First-principles data

monoclinic Mo2SSe2Te (#11), +1.2% equibiaxial strain in (001); r2SCAN+D3(BJ); unit-cell parameter a: 5.807 angstrom; length of lattice vector b: 3.366 angstrom; lattice parameter c: 13.45 angstrom; crystal density: 6.447 g/cm3; mean nearest-neighbour distance: 2.500 angstrom; distance from tellurium to the closest atom in its first coordination shell: 2.717 angstrom
low quartz (SiO2); GW (G₀W₀@PBEsol); computed band-gap energy: 8.8 eV; vs experimental value: band gap 9.0 eV (quartz, approximate)
tetragonal CoNi2RhAl4 (#123); DFT (PBEsol); volume per atom: 12 Å³/atom
GaN (P63/mmc); DFT (LDA); m_e*: 0.21 m_0; vs experimental value: GaN (wurtzite, P63mc): electron mass 0.2 m_e (300 K)
CaI2, 2D sheet; HSE06@PBE; computed band-gap energy: 5.1 eV
orthorhombic Ge (#63); DFT (PBEsol); G_VRH: 37.36 GPa; Hill-averaged Young's modulus: 92.52 GPa; isotropic Poisson ratio (VRH): 0.238; Vickers hardness (empirical model): 5.641 GPa; polycrystalline P-wave velocity: 4.711 km/s; polycrystalline transverse sound velocity: 2.761 km/s; vs experimental value: Ge (Fd-3m): shear modulus 56.4 GPa (isotropic-solid value), Young's modulus 128 GPa, microindentation hardness 800 kgf/mm² (single crystal), longitudinal speed of sound 5400 m/s (low frequency), transverse speed of sound 3.1 km/s (293 K); Ge (cubic, Fd-3m): Poisson's ratio 0.278
trigonal CdHgZn2Se4 (#156), lattice fixed to that of CdHgZn2S4; DFT (LDA); m_e*: 0.06 m_0
monoclinic DyTaO4 (#13), +2% biaxial strain in (010), no Poisson relaxation; DFT (PBEsol); net magnetization: 0.8 μ_B/atom
monoclinic PdBr2 (#15), +1.2% shear deformation between [001] and [010]; GLLB-SC; directionally averaged hole effective mass (harmonic mean): 1.691 m_0
tetragonal YLuGa2O6 (#121); DFT (PBE); volume per atom: 11 Å³/atom
In3As2Sb (Imm2); DFT (PBEsol); volume per atom: 30 Å³/atom
GaAs (R-3m), on the lattice of GaP; DFT (PBEsol); B_0: 114 GPa; vs experimental value: unstrained GaAs (F-43m): bulk modulus 76.9 GPa (extrapolated to 0 K)
tetragonal ZrNbN2 (#141), +1% equibiaxial strain in (001); optB88-vdW (remark: doubtful: it includes the strain energy of another functional's geometry); strain energy: -10.21 meV/atom
GeBi4Te7 (P-3m1); MACE-MPA-0 (machine-learned potential) (remark: doubtful: it includes the strain energy of another functional's geometry); ΔE_f: -0.2 eV atom⁻¹; vs experimental value: formation enthalpy -191 kJ/mol
ilmenite-type MnSnO3, -2.25% equibiaxial strain in (0001); hybrid DFT (HSE06); computed band-gap energy: 2.5 eV
FePd (R-3m); MACE-MPA-0 (machine-learned potential); volume per atom: 14 Å³/atom
CsGe3VO9 (P-6c2); PBE+U; largest single-site spin moment (m_max): 0.000 μ_B
BaHfO2S (P4/mmm); DFT (PBEsol); computed smallest direct gap: 2.302 eV
monoclinic ZrSn3S8 (#12), ε_[010] = +1%, uniaxial; PBE+D3(BJ); volume per atom: 23 Å³/atom
Cu4OCl2 (I4/mmm), at 6 GPa; DFT (PBEsol); unit-cell parameter a: 3.728 angstrom; lattice parameter c: 13.49 angstrom; crystal density: 6.043 g/cm3; mean nearest-neighbour distance: 2.063 angstrom; distance from oxygen to the closest atom in its first coordination shell: 1.864 angstrom; maximum first-shell O–neighbour separation r_max: 1.864 angstrom
ZrNBr, 2D sheet, under an in-plane biaxial strain of -1%; HSE06@PBE; computed band-gap energy: 3.3 eV
Fe3N (P6322); WC; net magnetization: 1.4 μ_B/atom; vs experimental value: saturation moment per atom 1.51 μB (average per Fe atom)
LiMg2Pt (Fm-3m), +1% biaxial strain in the (001) plane, other dimensions held; DFT (PBEsol) (remark: without LO-TO splitting); maximum zone-center phonon frequency (no LO-TO splitting): 360 1/cm
RbLaSn2O6 (P4/mmm), -0.75% biaxial strain in the (100) plane; HSE06@PBE; computed smallest direct gap: 3.662 eV
Mo2S3Se, 2D sheet; DFT (LDA) (remark: doubtful); ionisation energy: 5.8 eV
trigonal CoPdNi (#156); DFT (PBE); net magnetization: 0.9 μ_B/atom
hexagonal BaPtSb (#187); DFT (PBEsol); lowest Γ-point phonon frequency excluding acoustic modes (imaginary reported as negative): 56.66 1/cm
RbS4I (F-43m); DFT (PBE); computed band-gap energy: 0.0 eV
GeSiO4 (Imm2); GLLB-SC; m_e*: 0.66 m_0
rhombohedral InAlPSb (#160), +2% equibiaxial strain in (0001); hybrid DFT (HSE06); computed smallest direct gap: 0.532 eV
NiAs-type NiBi, ε_[0001] = +2%, uniaxial; r2SCAN+SOC; volume per atom: 19 Å³/atom
tetragonal Hf4ZrN5 (#87), +1.6% equibiaxial strain in (001); DFT (r2SCAN); electronic DOS in a window of about ±0.2 eV centered on the Fermi energy: 0.309 states/eV per atom; direction-averaged in-plane stress σ_ip (positive for tension): 9.828 GPa